Relaxed structures from a DFT study of these cases:
- a 2-atom Fe cluster on bare TaC(100)
- a single Fe adatom on bare TaC(100)
- a 3-atom Fe cluster on bare TaC(100)
- a 4-atom Fe cluster on bare TaC(100)
- a 5-atom Fe cluster on bare TaC(100)
- a 6-atom Fe cluster on bare TaC(100)

They can include metastable forms and reference structures, such as a clean host or a free molecule. Learned potentials proposed many of the starting structures, and made any amorphous part.

A slab (C52FeTa52, net moment 2.7 μB), relaxed in r2SCAN+rVV10 with the first 52 atoms held:
105
Lattice="11.3545 0 0 0 11.3545 0 0 0 25.2" pbc="T T F"
C 0 0 2
Ta 2.184 0.437 2
C 4.367 0.873 2
Ta 6.551 1.31 2
C 8.734 1.747 2
Ta 10.918 2.184 2
C 1.747 2.62 2
Ta 3.93 3.057 2
C 6.114 3.494 2
Ta 8.298 3.93 2
C 10.481 4.367 2
Ta 1.31 4.804 2
C 3.494 5.24 2
Ta 5.677 5.677 2
C 7.861 6.114 2
Ta 10.044 6.551 2
C 0.873 6.987 2
Ta 3.057 7.424 2
C 5.24 7.861 2
Ta 7.424 8.298 2
C 9.608 8.734 2
Ta 0.437 9.171 2
C 2.62 9.608 2
Ta 4.804 10.044 2
C 6.987 10.481 2
Ta 9.171 10.918 2
Ta 0 0 4.227
C 2.184 0.437 4.227
Ta 4.367 0.873 4.227
C 6.551 1.31 4.227
Ta 8.734 1.747 4.227
C 10.918 2.184 4.227
Ta 1.747 2.62 4.227
C 3.93 3.057 4.227
Ta 6.114 3.494 4.227
C 8.298 3.93 4.227
Ta 10.481 4.367 4.227
C 1.31 4.804 4.227
Ta 3.494 5.24 4.227
C 5.677 5.677 4.227
Ta 7.861 6.114 4.227
C 10.044 6.551 4.227
Ta 0.873 6.987 4.227
C 3.057 7.424 4.227
Ta 5.24 7.861 4.227
C 7.424 8.298 4.227
Ta 9.608 8.734 4.227
C 0.437 9.171 4.227
Ta 2.62 9.608 4.227
C 4.804 10.044 4.227
Ta 6.987 10.481 4.227
C 9.171 10.918 4.227
Ta 6.543 1.308 6.398
Ta 10.935 2.173 6.414
Ta 3.92 3.04 6.414
Ta 8.298 3.934 6.401
Ta 1.312 4.796 6.398
Ta 5.681 5.677 6.401
Ta 10.041 6.551 6.401
Ta 3.055 7.431 6.398
Ta 7.424 8.294 6.401
Ta 0.447 9.188 6.414
Ta 4.787 10.055 6.414
Ta 9.178 10.92 6.398
C 11.35 -0.001 6.488
Ta 2.184 0.437 6.482
C 4.371 0.874 6.488
C 8.737 1.749 6.475
C 1.746 2.624 6.488
C 6.112 3.492 6.475
C 10.482 4.365 6.475
C 3.496 5.238 6.475
C 7.861 6.114 6.472
C 0.872 6.99 6.475
C 5.239 7.863 6.475
C 9.61 8.736 6.475
C 2.621 9.604 6.488
C 6.985 10.479 6.476
Ta 8.728 1.753 8.545
Ta 6.115 3.501 8.547
Ta 10.473 4.368 8.547
Ta 3.5 5.247 8.545
Ta 7.861 6.114 8.546
Ta 0.867 6.981 8.545
Ta 5.248 7.86 8.547
Ta 9.607 8.726 8.547
Ta 6.994 10.475 8.545
C 2.183 0.436 8.617
Ta 4.406 0.88 8.601
Ta 1.74 2.659 8.601
Ta 2.627 9.569 8.6
Ta 11.316 11.347 8.601
C 6.554 1.31 8.733
C 10.906 2.193 8.716
C 3.941 3.068 8.716
C 8.301 3.931 8.722
C 1.31 4.807 8.733
C 5.678 5.674 8.722
C 10.043 6.554 8.722
C 3.057 7.421 8.733
C 7.421 8.297 8.722
C 0.427 9.16 8.716
C 4.815 10.034 8.716
C 9.168 10.918 8.733
Fe 2.184 0.442 10.466

A slab (C52FeTa52, net moment 2.6 μB), relaxed in RPBE with the first 52 atoms held:
105
Lattice="11.3545 0 0 0 11.3545 0 0 0 25.2" pbc="T T F"
C 0 0 2
Ta 2.184 0.437 2
C 4.367 0.873 2
Ta 6.551 1.31 2
C 8.734 1.747 2
Ta 10.918 2.184 2
C 1.747 2.62 2
Ta 3.93 3.057 2
C 6.114 3.494 2
Ta 8.298 3.93 2
C 10.481 4.367 2
Ta 1.31 4.804 2
C 3.494 5.24 2
Ta 5.677 5.677 2
C 7.861 6.114 2
Ta 10.044 6.551 2
C 0.873 6.987 2
Ta 3.057 7.424 2
C 5.24 7.861 2
Ta 7.424 8.298 2
C 9.608 8.734 2
Ta 0.437 9.171 2
C 2.62 9.608 2
Ta 4.804 10.044 2
C 6.987 10.481 2
Ta 9.171 10.918 2
Ta 0 0 4.227
C 2.184 0.437 4.227
Ta 4.367 0.873 4.227
C 6.551 1.31 4.227
Ta 8.734 1.747 4.227
C 10.918 2.184 4.227
Ta 1.747 2.62 4.227
C 3.93 3.057 4.227
Ta 6.114 3.494 4.227
C 8.298 3.93 4.227
Ta 10.481 4.367 4.227
C 1.31 4.804 4.227
Ta 3.494 5.24 4.227
C 5.677 5.677 4.227
Ta 7.861 6.114 4.227
C 10.044 6.551 4.227
Ta 0.873 6.987 4.227
C 3.057 7.424 4.227
Ta 5.24 7.861 4.227
C 7.424 8.298 4.227
Ta 9.608 8.734 4.227
C 0.437 9.171 4.227
Ta 2.62 9.608 4.227
C 4.804 10.044 4.227
Ta 6.987 10.481 4.227
C 9.171 10.918 4.227
Ta 6.543 1.308 6.432
Ta 10.935 2.173 6.448
Ta 3.92 3.04 6.449
Ta 8.298 3.934 6.435
Ta 1.312 4.796 6.432
Ta 5.681 5.677 6.435
Ta 10.041 6.551 6.435
Ta 3.055 7.431 6.432
Ta 7.424 8.294 6.435
Ta 0.447 9.188 6.448
Ta 4.787 10.055 6.448
Ta 9.178 10.92 6.432
C 11.35 -0.001 6.516
Ta 2.184 0.437 6.516
C 4.371 0.874 6.516
C 8.737 1.749 6.503
C 1.746 2.624 6.516
C 6.112 3.492 6.503
C 10.482 4.365 6.503
C 3.496 5.238 6.503
C 7.861 6.114 6.5
C 0.872 6.99 6.503
C 5.239 7.863 6.503
C 9.61 8.736 6.503
C 2.621 9.604 6.516
C 6.985 10.479 6.503
Ta 8.728 1.753 8.601
Ta 6.115 3.501 8.604
Ta 10.473 4.368 8.604
Ta 3.5 5.247 8.601
Ta 7.861 6.114 8.603
Ta 0.867 6.981 8.601
Ta 5.248 7.86 8.604
Ta 9.607 8.726 8.604
Ta 6.994 10.475 8.601
C 2.183 0.436 8.688
Ta 4.406 0.88 8.658
Ta 1.74 2.659 8.658
Ta 2.627 9.569 8.657
Ta 11.316 11.347 8.658
C 6.554 1.31 8.804
C 10.906 2.193 8.787
C 3.941 3.068 8.787
C 8.301 3.931 8.793
C 1.31 4.807 8.804
C 5.678 5.674 8.793
C 10.043 6.554 8.793
C 3.057 7.421 8.803
C 7.421 8.297 8.793
C 0.427 9.16 8.787
C 4.815 10.034 8.787
C 9.168 10.918 8.804
Fe 2.184 0.442 10.53

A slab (C52Fe2Ta52, net moment 5.9 μB), relaxed in r2SCAN+rVV10 with the first 52 atoms held:
106
Lattice="11.3545 0 0 0 11.3545 0 0 0 25.2" pbc="T T F"
C 0 0 2
Ta 2.184 0.437 2
C 4.367 0.873 2
Ta 6.551 1.31 2
C 8.734 1.747 2
Ta 10.918 2.184 2
C 1.747 2.62 2
Ta 3.93 3.057 2
C 6.114 3.494 2
Ta 8.298 3.93 2
C 10.481 4.367 2
Ta 1.31 4.804 2
C 3.494 5.24 2
Ta 5.677 5.677 2
C 7.861 6.114 2
Ta 10.044 6.551 2
C 0.873 6.987 2
Ta 3.057 7.424 2
C 5.24 7.861 2
Ta 7.424 8.298 2
C 9.608 8.734 2
Ta 0.437 9.171 2
C 2.62 9.608 2
Ta 4.804 10.044 2
C 6.987 10.481 2
Ta 9.171 10.918 2
Ta 0 0 4.227
C 2.184 0.437 4.227
Ta 4.367 0.873 4.227
C 6.551 1.31 4.227
Ta 8.734 1.747 4.227
C 10.918 2.184 4.227
Ta 1.747 2.62 4.227
C 3.93 3.057 4.227
Ta 6.114 3.494 4.227
C 8.298 3.93 4.227
Ta 10.481 4.367 4.227
C 1.31 4.804 4.227
Ta 3.494 5.24 4.227
C 5.677 5.677 4.227
Ta 7.861 6.114 4.227
C 10.044 6.551 4.227
Ta 0.873 6.987 4.227
C 3.057 7.424 4.227
Ta 5.24 7.861 4.227
C 7.424 8.298 4.227
Ta 9.608 8.734 4.227
C 0.437 9.171 4.227
Ta 2.62 9.608 4.227
C 4.804 10.044 4.227
Ta 6.987 10.481 4.227
C 9.171 10.918 4.227
Ta 2.164 0.442 6.403
Ta 6.559 1.321 6.405
Ta 3.93 3.057 6.384
Ta 1.302 4.793 6.405
Ta 5.697 5.672 6.403
Ta 10.037 6.532 6.411
Ta 3.065 7.429 6.392
Ta 7.426 8.29 6.388
Ta 0.435 9.178 6.389
Ta 4.795 10.039 6.392
Ta 9.178 10.937 6.411
C 11.35 0 6.501
C 4.361 0.872 6.474
C 8.727 1.742 6.467
Ta 10.892 2.197 6.501
C 1.747 2.621 6.493
C 6.114 3.493 6.493
Ta 8.323 3.916 6.501
C 10.488 4.372 6.467
C 3.499 5.242 6.474
C 7.865 6.114 6.501
C 0.878 6.989 6.468
C 5.245 7.857 6.475
C 9.608 8.734 6.473
C 2.616 9.611 6.475
C 6.983 10.479 6.469
Ta 4.369 0.858 8.542
Ta 3.492 5.256 8.542
Ta 0.891 7.017 8.536
Ta 5.234 7.855 8.546
Ta 9.607 8.734 8.542
Ta 2.627 9.613 8.546
Ta 6.97 10.451 8.536
Ta 8.656 1.665 8.61
Ta 1.794 2.631 8.579
Ta 6.067 3.483 8.579
Ta 10.559 4.449 8.61
Ta 7.853 6.144 8.601
Ta 0.008 11.324 8.601
C 2.182 0.434 8.731
C 6.528 1.291 8.724
C 10.943 2.181 8.668
C 3.93 3.057 8.739
C 8.272 3.933 8.667
C 1.333 4.822 8.724
C 5.678 5.68 8.731
C 10.065 6.571 8.717
C 3.065 7.426 8.718
C 7.424 8.295 8.727
C 0.437 9.173 8.727
C 4.796 10.042 8.717
C 9.15 10.897 8.717
Fe 10.515 2.197 10.481
Fe 8.695 3.918 10.481

A slab (C52Fe2Ta52, net moment 5.9 μB), relaxed in r2SCAN+rVV10 with the first 52 atoms held:
106
Lattice="11.3545 0 0 0 11.3545 0 0 0 25.2" pbc="T T F"
C 0 0 2
Ta 2.184 0.437 2
C 4.367 0.873 2
Ta 6.551 1.31 2
C 8.734 1.747 2
Ta 10.918 2.184 2
C 1.747 2.62 2
Ta 3.93 3.057 2
C 6.114 3.494 2
Ta 8.298 3.93 2
C 10.481 4.367 2
Ta 1.31 4.804 2
C 3.494 5.24 2
Ta 5.677 5.677 2
C 7.861 6.114 2
Ta 10.044 6.551 2
C 0.873 6.987 2
Ta 3.057 7.424 2
C 5.24 7.861 2
Ta 7.424 8.298 2
C 9.608 8.734 2
Ta 0.437 9.171 2
C 2.62 9.608 2
Ta 4.804 10.044 2
C 6.987 10.481 2
Ta 9.171 10.918 2
Ta 0 0 4.227
C 2.184 0.437 4.227
Ta 4.367 0.873 4.227
C 6.551 1.31 4.227
Ta 8.734 1.747 4.227
C 10.918 2.184 4.227
Ta 1.747 2.62 4.227
C 3.93 3.057 4.227
Ta 6.114 3.494 4.227
C 8.298 3.93 4.227
Ta 10.481 4.367 4.227
C 1.31 4.804 4.227
Ta 3.494 5.24 4.227
C 5.677 5.677 4.227
Ta 7.861 6.114 4.227
C 10.044 6.551 4.227
Ta 0.873 6.987 4.227
C 3.057 7.424 4.227
Ta 5.24 7.861 4.227
C 7.424 8.298 4.227
Ta 9.608 8.734 4.227
C 0.437 9.171 4.227
Ta 2.62 9.608 4.227
C 4.804 10.044 4.227
Ta 6.987 10.481 4.227
C 9.171 10.918 4.227
Ta 2.164 0.442 6.403
Ta 6.559 1.322 6.405
Ta 3.931 3.056 6.383
Ta 1.302 4.793 6.404
Ta 5.697 5.671 6.403
Ta 10.036 6.532 6.412
Ta 3.065 7.43 6.391
Ta 7.426 8.289 6.388
Ta 0.435 9.179 6.389
Ta 4.795 10.04 6.392
Ta 9.179 10.937 6.411
C 11.35 0 6.501
C 4.361 0.872 6.474
C 8.727 1.742 6.466
Ta 10.892 2.197 6.501
C 1.747 2.621 6.494
C 6.114 3.493 6.493
Ta 8.322 3.917 6.502
C 10.488 4.373 6.468
C 3.499 5.242 6.475
C 7.865 6.114 6.501
C 0.878 6.989 6.469
C 5.245 7.857 6.476
C 9.607 8.735 6.473
C 2.616 9.612 6.475
C 6.983 10.479 6.469
Ta 4.369 0.858 8.542
Ta 3.492 5.257 8.541
Ta 0.891 7.018 8.536
Ta 5.234 7.855 8.546
Ta 9.607 8.735 8.543
Ta 2.627 9.614 8.546
Ta 6.97 10.451 8.536
Ta 8.656 1.664 8.61
Ta 1.795 2.631 8.578
Ta 6.066 3.483 8.58
Ta 10.559 4.449 8.61
Ta 7.853 6.145 8.602
Ta 0.008 11.325 8.602
C 2.182 0.434 8.732
C 6.528 1.292 8.725
C 10.943 2.183 8.67
C 3.93 3.057 8.738
C 8.272 3.933 8.666
C 1.333 4.822 8.723
C 5.678 5.681 8.731
C 10.065 6.571 8.717
C 3.065 7.427 8.718
C 7.424 8.295 8.728
C 0.437 9.174 8.728
C 4.796 10.043 8.719
C 9.15 10.897 8.716
Fe 10.509 2.189 10.482
Fe 8.687 3.919 10.48

A slab (C52Fe2Ta52, net moment 4.9 μB), relaxed in RPBE with the first 52 atoms held:
106
Lattice="11.3545 0 0 0 11.3545 0 0 0 25.2" pbc="T T F"
C 0 0 2
Ta 2.184 0.437 2
C 4.367 0.873 2
Ta 6.551 1.31 2
C 8.734 1.747 2
Ta 10.918 2.184 2
C 1.747 2.62 2
Ta 3.93 3.057 2
C 6.114 3.494 2
Ta 8.298 3.93 2
C 10.481 4.367 2
Ta 1.31 4.804 2
C 3.494 5.24 2
Ta 5.677 5.677 2
C 7.861 6.114 2
Ta 10.044 6.551 2
C 0.873 6.987 2
Ta 3.057 7.424 2
C 5.24 7.861 2
Ta 7.424 8.298 2
C 9.608 8.734 2
Ta 0.437 9.171 2
C 2.62 9.608 2
Ta 4.804 10.044 2
C 6.987 10.481 2
Ta 9.171 10.918 2
Ta 0 0 4.227
C 2.184 0.437 4.227
Ta 4.367 0.873 4.227
C 6.551 1.31 4.227
Ta 8.734 1.747 4.227
C 10.918 2.184 4.227
Ta 1.747 2.62 4.227
C 3.93 3.057 4.227
Ta 6.114 3.494 4.227
C 8.298 3.93 4.227
Ta 10.481 4.367 4.227
C 1.31 4.804 4.227
Ta 3.494 5.24 4.227
C 5.677 5.677 4.227
Ta 7.861 6.114 4.227
C 10.044 6.551 4.227
Ta 0.873 6.987 4.227
C 3.057 7.424 4.227
Ta 5.24 7.861 4.227
C 7.424 8.298 4.227
Ta 9.608 8.734 4.227
C 0.437 9.171 4.227
Ta 2.62 9.608 4.227
C 4.804 10.044 4.227
Ta 6.987 10.481 4.227
C 9.171 10.918 4.227
Ta 2.171 0.44 6.436
Ta 6.559 1.319 6.436
Ta 3.93 3.057 6.427
Ta 1.301 4.795 6.436
Ta 5.689 5.674 6.435
Ta 10.043 6.534 6.436
Ta 3.064 7.427 6.429
Ta 7.424 8.291 6.427
Ta 0.437 9.177 6.427
Ta 4.797 10.042 6.429
Ta 9.173 10.935 6.436
C 11.351 0.001 6.518
C 4.364 0.872 6.5
C 8.728 1.741 6.507
Ta 10.898 2.197 6.539
C 1.747 2.62 6.516
C 6.114 3.494 6.516
Ta 8.317 3.916 6.539
C 10.487 4.373 6.507
C 3.497 5.242 6.5
C 7.864 6.113 6.518
C 0.877 6.99 6.498
C 5.243 7.859 6.5
C 9.608 8.734 6.498
C 2.618 9.61 6.5
C 6.984 10.479 6.498
Ta 4.368 0.86 8.598
Ta 1.796 2.622 8.631
Ta 6.065 3.492 8.63
Ta 3.493 5.254 8.598
Ta 7.847 6.154 8.633
Ta 0.891 7.013 8.596
Ta 5.233 7.858 8.601
Ta 9.608 8.734 8.594
Ta 2.628 9.611 8.601
Ta 6.97 10.455 8.596
Ta 0.014 11.314 8.633
Ta 8.672 1.663 8.695
C 10.938 2.169 8.745
C 8.277 3.945 8.745
Ta 10.543 4.451 8.694
C 2.181 0.434 8.805
C 6.529 1.294 8.792
C 3.93 3.057 8.809
C 1.331 4.82 8.792
C 5.68 5.68 8.804
C 10.057 6.57 8.789
C 3.064 7.426 8.79
C 7.424 8.301 8.797
C 0.437 9.168 8.797
C 4.797 10.043 8.79
C 9.158 10.899 8.789
Fe 10.519 2.401 10.556
Fe 8.696 3.707 10.555

A slab (C52Fe3Ta52, net moment 8.1 μB), relaxed in r2SCAN+rVV10 with the first 52 atoms held:
107
Lattice="11.3545 0 0 0 11.3545 0 0 0 25.2" pbc="T T F"
C 0 0 2
Ta 2.184 0.437 2
C 4.367 0.873 2
Ta 6.551 1.31 2
C 8.734 1.747 2
Ta 10.918 2.184 2
C 1.747 2.62 2
Ta 3.93 3.057 2
C 6.114 3.494 2
Ta 8.298 3.93 2
C 10.481 4.367 2
Ta 1.31 4.804 2
C 3.494 5.24 2
Ta 5.677 5.677 2
C 7.861 6.114 2
Ta 10.044 6.551 2
C 0.873 6.987 2
Ta 3.057 7.424 2
C 5.24 7.861 2
Ta 7.424 8.298 2
C 9.608 8.734 2
Ta 0.437 9.171 2
C 2.62 9.608 2
Ta 4.804 10.044 2
C 6.987 10.481 2
Ta 9.171 10.918 2
Ta 0 0 4.227
C 2.184 0.437 4.227
Ta 4.367 0.873 4.227
C 6.551 1.31 4.227
Ta 8.734 1.747 4.227
C 10.918 2.184 4.227
Ta 1.747 2.62 4.227
C 3.93 3.057 4.227
Ta 6.114 3.494 4.227
C 8.298 3.93 4.227
Ta 10.481 4.367 4.227
C 1.31 4.804 4.227
Ta 3.494 5.24 4.227
C 5.677 5.677 4.227
Ta 7.861 6.114 4.227
C 10.044 6.551 4.227
Ta 0.873 6.987 4.227
C 3.057 7.424 4.227
Ta 5.24 7.861 4.227
C 7.424 8.298 4.227
Ta 9.608 8.734 4.227
C 0.437 9.171 4.227
Ta 2.62 9.608 4.227
C 4.804 10.044 4.227
Ta 6.987 10.481 4.227
C 9.171 10.918 4.227
Ta 6.526 1.313 6.402
Ta 10.932 2.187 6.394
Ta 8.296 3.934 6.386
Ta 5.665 5.663 6.402
Ta 10.054 6.552 6.396
Ta 3.059 7.411 6.402
Ta 7.429 8.293 6.393
Ta 0.44 9.174 6.399
Ta 4.798 10.06 6.402
Ta 9.169 10.915 6.388
C 11.352 -0.001 6.483
Ta 2.203 0.46 6.475
C 4.37 0.873 6.484
C 8.732 1.746 6.47
C 1.739 2.621 6.45
Ta 3.908 3.051 6.499
C 6.116 3.492 6.489
C 10.481 4.371 6.481
Ta 1.337 4.794 6.477
C 3.502 5.243 6.485
C 7.864 6.114 6.471
C 0.878 6.992 6.488
C 5.244 7.86 6.47
C 9.61 8.733 6.472
C 2.623 9.606 6.486
C 6.986 10.48 6.471
Ta 8.732 1.739 8.536
Ta 7.857 6.128 8.541
Ta 5.261 7.881 8.541
Ta 9.603 8.725 8.543
Ta 7.009 10.474 8.541
Ta 4.432 0.822 8.633
Ta 1.622 2.598 8.621
C 3.978 3.064 8.623
Ta 6.18 3.504 8.575
Ta 10.431 4.38 8.559
Ta 3.544 5.315 8.632
Ta 0.856 7.026 8.561
Ta 2.63 9.567 8.556
Ta 11.314 11.323 8.56
C 2.166 0.414 8.739
C 6.558 1.301 8.732
C 10.875 2.177 8.685
C 8.306 3.932 8.736
C 1.29 4.824 8.74
C 5.693 5.686 8.733
C 10.046 6.56 8.727
C 3.067 7.436 8.736
C 7.431 8.296 8.715
C 0.436 9.173 8.739
C 4.816 10.03 8.725
C 9.166 10.916 8.724
Fe 3.695 3.008 10.437
Fe 2.4 1.075 10.548
Fe 1.765 4.301 10.548

A slab (C52Fe3Ta52, net moment 8.1 μB), relaxed in r2SCAN+rVV10 with the first 52 atoms held:
107
Lattice="11.3545 0 0 0 11.3545 0 0 0 25.2" pbc="T T F"
C 0 0 2
Ta 2.184 0.437 2
C 4.367 0.873 2
Ta 6.551 1.31 2
C 8.734 1.747 2
Ta 10.918 2.184 2
C 1.747 2.62 2
Ta 3.93 3.057 2
C 6.114 3.494 2
Ta 8.298 3.93 2
C 10.481 4.367 2
Ta 1.31 4.804 2
C 3.494 5.24 2
Ta 5.677 5.677 2
C 7.861 6.114 2
Ta 10.044 6.551 2
C 0.873 6.987 2
Ta 3.057 7.424 2
C 5.24 7.861 2
Ta 7.424 8.298 2
C 9.608 8.734 2
Ta 0.437 9.171 2
C 2.62 9.608 2
Ta 4.804 10.044 2
C 6.987 10.481 2
Ta 9.171 10.918 2
Ta 0 0 4.227
C 2.184 0.437 4.227
Ta 4.367 0.873 4.227
C 6.551 1.31 4.227
Ta 8.734 1.747 4.227
C 10.918 2.184 4.227
Ta 1.747 2.62 4.227
C 3.93 3.057 4.227
Ta 6.114 3.494 4.227
C 8.298 3.93 4.227
Ta 10.481 4.367 4.227
C 1.31 4.804 4.227
Ta 3.494 5.24 4.227
C 5.677 5.677 4.227
Ta 7.861 6.114 4.227
C 10.044 6.551 4.227
Ta 0.873 6.987 4.227
C 3.057 7.424 4.227
Ta 5.24 7.861 4.227
C 7.424 8.298 4.227
Ta 9.608 8.734 4.227
C 0.437 9.171 4.227
Ta 2.62 9.608 4.227
C 4.804 10.044 4.227
Ta 6.987 10.481 4.227
C 9.171 10.918 4.227
Ta 2.192 0.438 6.386
Ta 10.899 2.194 6.393
Ta 3.935 3.067 6.393
Ta 8.293 3.906 6.398
Ta 1.314 4.829 6.398
Ta 5.673 5.667 6.393
Ta 10.063 6.54 6.393
Ta 7.416 8.296 6.386
Ta 0.451 9.167 6.391
Ta 9.157 10.921 6.391
C 11.345 0.008 6.466
C 4.353 0.875 6.465
Ta 6.524 1.271 6.476
C 8.721 1.734 6.484
C 1.737 2.637 6.471
C 6.112 3.481 6.483
C 10.481 4.367 6.472
C 3.496 5.253 6.483
C 7.871 6.097 6.471
C 0.886 7 6.483
Ta 3.084 7.463 6.476
C 5.255 7.859 6.466
C 9.617 8.727 6.466
C 2.621 9.626 6.465
Ta 4.804 10.044 6.527
C 6.987 10.463 6.465
Ta 11.314 0.028 8.532
Ta 1.7 2.653 8.537
Ta 10.481 4.367 8.544
Ta 7.907 6.081 8.537
Ta 9.648 8.706 8.532
Ta 4.251 0.982 8.578
Ta 8.719 1.744 8.564
Ta 6.117 3.489 8.56
Ta 3.49 5.245 8.56
Ta 0.889 6.99 8.564
Ta 5.356 7.753 8.578
Ta 2.491 9.686 8.578
Ta 7.117 10.402 8.578
C 2.137 0.48 8.692
C 10.899 2.19 8.719
C 3.902 3.091 8.724
C 8.297 3.906 8.726
C 1.311 4.828 8.726
C 5.706 5.643 8.724
C 10.063 6.544 8.719
C 7.47 8.254 8.692
C 0.419 9.191 8.721
C 9.189 10.898 8.721
C 4.804 10.044 8.805
C 6.517 1.255 8.864
C 3.091 7.479 8.864
Fe 4.093 8.977 10.38
Fe 5.514 11.116 10.38
Fe 4.774 10.067 12.269

A slab (C52Fe3Ta52, net moment 7.1 μB), relaxed in RPBE with the first 52 atoms held:
107
Lattice="11.3545 0 0 0 11.3545 0 0 0 25.2" pbc="T T F"
C 0 0 2
Ta 2.184 0.437 2
C 4.367 0.873 2
Ta 6.551 1.31 2
C 8.734 1.747 2
Ta 10.918 2.184 2
C 1.747 2.62 2
Ta 3.93 3.057 2
C 6.114 3.494 2
Ta 8.298 3.93 2
C 10.481 4.367 2
Ta 1.31 4.804 2
C 3.494 5.24 2
Ta 5.677 5.677 2
C 7.861 6.114 2
Ta 10.044 6.551 2
C 0.873 6.987 2
Ta 3.057 7.424 2
C 5.24 7.861 2
Ta 7.424 8.298 2
C 9.608 8.734 2
Ta 0.437 9.171 2
C 2.62 9.608 2
Ta 4.804 10.044 2
C 6.987 10.481 2
Ta 9.171 10.918 2
Ta 0 0 4.227
C 2.184 0.437 4.227
Ta 4.367 0.873 4.227
C 6.551 1.31 4.227
Ta 8.734 1.747 4.227
C 10.918 2.184 4.227
Ta 1.747 2.62 4.227
C 3.93 3.057 4.227
Ta 6.114 3.494 4.227
C 8.298 3.93 4.227
Ta 10.481 4.367 4.227
C 1.31 4.804 4.227
Ta 3.494 5.24 4.227
C 5.677 5.677 4.227
Ta 7.861 6.114 4.227
C 10.044 6.551 4.227
Ta 0.873 6.987 4.227
C 3.057 7.424 4.227
Ta 5.24 7.861 4.227
C 7.424 8.298 4.227
Ta 9.608 8.734 4.227
C 0.437 9.171 4.227
Ta 2.62 9.608 4.227
C 4.804 10.044 4.227
Ta 6.987 10.481 4.227
C 9.171 10.918 4.227
Ta 6.53 1.312 6.434
Ta 10.93 2.186 6.426
Ta 8.297 3.933 6.421
Ta 5.668 5.666 6.435
Ta 10.052 6.553 6.43
Ta 3.058 7.414 6.436
Ta 7.429 8.294 6.427
Ta 0.439 9.173 6.434
Ta 4.799 10.056 6.435
Ta 9.169 10.915 6.423
C 11.351 -0.001 6.509
Ta 2.2 0.452 6.513
C 4.371 0.87 6.515
C 8.732 1.746 6.497
C 1.738 2.62 6.486
Ta 3.911 3.053 6.534
C 6.115 3.492 6.514
C 10.48 4.37 6.508
Ta 1.332 4.8 6.515
C 3.501 5.245 6.515
C 7.864 6.114 6.498
C 0.876 6.992 6.514
C 5.244 7.86 6.497
C 9.61 8.734 6.498
C 2.622 9.605 6.511
C 6.986 10.48 6.498
Ta 8.731 1.74 8.59
Ta 6.174 3.503 8.628
Ta 10.433 4.38 8.615
Ta 7.859 6.126 8.597
Ta 0.856 7.024 8.618
Ta 5.26 7.877 8.596
Ta 9.602 8.727 8.6
Ta 2.627 9.57 8.613
Ta 7.006 10.474 8.597
Ta 11.314 11.325 8.617
Ta 4.429 0.822 8.693
Ta 1.631 2.6 8.683
C 3.973 3.064 8.678
Ta 3.54 5.314 8.692
C 2.169 0.419 8.81
C 6.557 1.302 8.803
C 10.878 2.178 8.753
C 8.305 3.932 8.804
C 1.296 4.821 8.81
C 5.693 5.684 8.805
C 10.046 6.559 8.799
C 3.065 7.435 8.805
C 7.429 8.295 8.787
C 0.435 9.175 8.808
C 4.814 10.03 8.796
C 9.164 10.917 8.796
Fe 3.676 3.007 10.494
Fe 2.416 1.069 10.623
Fe 1.771 4.316 10.623

A slab (C52Fe3Ta52, net moment 7.1 μB), relaxed in RPBE with the first 52 atoms held:
107
Lattice="11.3545 0 0 0 11.3545 0 0 0 25.2" pbc="T T F"
C 0 0 2
Ta 2.184 0.437 2
C 4.367 0.873 2
Ta 6.551 1.31 2
C 8.734 1.747 2
Ta 10.918 2.184 2
C 1.747 2.62 2
Ta 3.93 3.057 2
C 6.114 3.494 2
Ta 8.298 3.93 2
C 10.481 4.367 2
Ta 1.31 4.804 2
C 3.494 5.24 2
Ta 5.677 5.677 2
C 7.861 6.114 2
Ta 10.044 6.551 2
C 0.873 6.987 2
Ta 3.057 7.424 2
C 5.24 7.861 2
Ta 7.424 8.298 2
C 9.608 8.734 2
Ta 0.437 9.171 2
C 2.62 9.608 2
Ta 4.804 10.044 2
C 6.987 10.481 2
Ta 9.171 10.918 2
Ta 0 0 4.227
C 2.184 0.437 4.227
Ta 4.367 0.873 4.227
C 6.551 1.31 4.227
Ta 8.734 1.747 4.227
C 10.918 2.184 4.227
Ta 1.747 2.62 4.227
C 3.93 3.057 4.227
Ta 6.114 3.494 4.227
C 8.298 3.93 4.227
Ta 10.481 4.367 4.227
C 1.31 4.804 4.227
Ta 3.494 5.24 4.227
C 5.677 5.677 4.227
Ta 7.861 6.114 4.227
C 10.044 6.551 4.227
Ta 0.873 6.987 4.227
C 3.057 7.424 4.227
Ta 5.24 7.861 4.227
C 7.424 8.298 4.227
Ta 9.608 8.734 4.227
C 0.437 9.171 4.227
Ta 2.62 9.608 4.227
C 4.804 10.044 4.227
Ta 6.987 10.481 4.227
C 9.171 10.918 4.227
Ta 2.191 0.438 6.419
Ta 10.902 2.193 6.428
Ta 3.934 3.064 6.427
Ta 8.294 3.908 6.433
Ta 1.314 4.826 6.433
Ta 5.674 5.669 6.426
Ta 10.06 6.541 6.428
Ta 7.417 8.296 6.418
Ta 0.45 9.167 6.425
Ta 9.158 10.922 6.425
C 11.345 0.006 6.493
C 4.354 0.875 6.497
Ta 6.526 1.273 6.512
C 8.722 1.736 6.512
C 1.738 2.635 6.498
C 6.112 3.482 6.511
C 10.481 4.367 6.5
C 3.496 5.252 6.511
C 7.87 6.099 6.498
C 0.886 6.998 6.512
Ta 3.082 7.461 6.512
C 5.254 7.859 6.497
C 9.617 8.728 6.493
C 2.62 9.624 6.495
C 6.987 10.465 6.496
Ta 4.804 10.045 6.572
Ta 11.318 0.026 8.586
Ta 4.265 0.973 8.643
Ta 8.72 1.744 8.621
Ta 1.705 2.653 8.592
Ta 6.117 3.486 8.618
Ta 10.481 4.367 8.601
Ta 3.491 5.247 8.618
Ta 7.902 6.082 8.592
Ta 0.888 6.99 8.621
Ta 5.342 7.761 8.642
Ta 9.644 8.708 8.586
Ta 2.503 9.675 8.643
Ta 7.105 10.413 8.642
C 2.143 0.476 8.762
C 10.901 2.188 8.792
C 3.903 3.091 8.785
C 8.298 3.909 8.796
C 1.31 4.825 8.796
C 5.704 5.643 8.785
C 10.061 6.546 8.792
C 7.464 8.258 8.762
C 0.418 9.19 8.78
C 9.19 10.899 8.78
C 6.52 1.26 8.945
C 3.087 7.474 8.945
C 4.805 10.044 8.915
Fe 4.096 8.985 10.475
Fe 5.51 11.109 10.474
Fe 4.779 10.064 12.37
